DFT results

formula & case & theory & remark & result \\
\hline
gaseous Mo(allyl)2⁻ & quartet, anion of: bis(allyl)molybdenum & ωB97M-V//ωB97X-D3(BJ) & a ground state's spin is unsure & electronic energy of the doublet relative to the quartet 0.14 eV \\
gas-phase reaction Zn(OMe)2 → ZnH(OMe) + HCHO & - & ωB97M-V//PBE0-D3(BJ) & not checked against measurements & reaction enthalpy at 298 K 94.1 kJ/mol; Gibbs energy of reaction at 298 K and 1 bar 50 kJ/mol; Gibbs energy of reaction at 500 K and 1 bar 19 kJ/mol; Gibbs energy of reaction at 700 K and 1 bar -13 kJ/mol \\
(Zn, Zr)-codoped w-AlN with Zn on 12.5% and Zr on 12.5% of cation sites & σ = 0, Al36Zn6Zr6N48 SQS (one configuration), homogeneous P reversal, wurtzite → h-BN-like → inverted wurtzite & HSE06 on r²SCAN+rVV10 geometries & not checked against measurements & switching barrier 165.5 meV per formula unit \\
clean C54-TiSi2(001) surface & reaction SiMe2(NMe2)2 → C6H17N2Si* + H* (by C-H scission; SiMe2(NMe2)2 = bis(dimethylamino)dimethylsilane), cell footprint 1.57 nm² & RPBE//r²SCAN+rVV10 & r2SCAN+rVV10 missed its lab check on barriers; the slab has a lower form & activation barrier (from the adsorbed state) 1.20 eV; transition-state energy (relative to the separated reactants) 1.70 eV \\